CaMn2Sb2 (No. 164) by r2SCAN+rVV10 → √⟨u_c²⟩ of Ca at 298 K 0.108 Å, 298 K rms displacement ⟨u_⊥c²⟩^(1/2) of calcium atoms 0.111 Å, √⟨u_c²⟩ of Mn at 298 K 0.105 Å, 298 K rms displacement ⟨u_⊥c²⟩^(1/2) of manganese atoms 0.110 Å, √⟨u_c²⟩ of Sb at 298 K 0.097 Å, 298 K rms displacement ⟨u_⊥c²⟩^(1/2) of antimony atoms 0.099 Å